Computed values

At the optB88-vdW level, a two-dimensional (2D) nanosheet of monoclinic ordered HfS0.75Se1.25 (space group Cm) (2 monolayers) shows a calculated Eg of 0.6 eV.

At the DFT-r2SCAN level, HfZrW2O8 (space group C222) shows a calculated Eg of 0.0 eV.

At the HSE06@PBE level, a trigonal ordered MgS0.5Se0.5(11-20) slab (space group P3m1) (t_film = 8.3 Å) shows a calculated Eg of 4.0 eV.

At the HSE06@PBE level, YBi3Cl12 (space group Im-3m) shows a calculated Eg of 2.8 eV.